Computed values

Q: What does DFT-PBEsol give for Ba2PtCuN (P4/mmm)?
A: The incompressibility is 64 GPa.

Q: What does SevenNet-l3i5 (machine-learned potential) give for ordered ZrTa<sub>0.5</sub>Nb<sub>0.5</sub>O<sub>4</sub>F (P2)?
A: The incompressibility is 137 GPa.

Task: estimate the PET-OMat-S (machine-learned potential) result for IrPdSi (iridium palladium silicide) (F-43m).
Answer: incompressibility 205 GPa

Q: What does PET-OMat-S (machine-learned potential) give for NiAlP (nickel aluminum phosphide) (F-43m)?
A: The incompressibility is 133 GPa.

Task: estimate the DFT-PBEsol result for Ir<sub>2</sub>ZnGe (iridium zinc germanide) (P4/mmm).
Answer: incompressibility 240 GPa

Q: What does DFT-PBEsol give for LaFe2Si (R-3m)?
A: The incompressibility is 112 GPa.

Task: estimate the PET-MAD-S 1.6 (machine-learned potential) result for VMo<sub>2</sub>NbC<sub>4</sub> (vanadium molybdenum niobium carbide) (Cmmm).
Answer: incompressibility 264 GPa

Task: estimate the DFT-PBEsol result for Hg2Cd4S3Se3 (P3m1).
Answer: incompressibility 56 GPa

Q: What does hybrid DFT (HSE06) give for V<sub>2</sub>IrRh<sub>5</sub> intermetallic (I4/mmm)?
A: The incompressibility is 308 GPa.

Q: What does DFT (LDA) give for RaHfO<sub>3</sub> (radium hafnium oxide) (Pm-3m)?
A: The incompressibility is 184 GPa.

Q: What does PET-OMat-S (machine-learned potential) give for Au<sub>2</sub>GeTe<sub>3</sub> (Imm2)?
A: The incompressibility is 47 GPa.

Q: What does DFT-PBEsol give for CaAg2SiSeS3 (P1)?
A: The incompressibility is 46 GPa.

Task: estimate the rVV10 result for AsSe4SF (P1).
Answer: incompressibility 18 GPa

Q: What does hybrid DFT (HSE06) give for CsNaCdS2 (I-4m2)?
A: The incompressibility is 22 GPa.

Task: estimate the SevenNet-0 (machine-learned potential) result for Sc2TiGaO (P4/mmm) (remark: doubtful: it relaxed to a cell whose proportions differ from the given one's by over 8%).
Answer: incompressibility 97 GPa

Task: estimate the hybrid DFT (HSE06) result for ScTiO (scandium titanium oxide) (P4/nmm).
Answer: incompressibility 161 GPa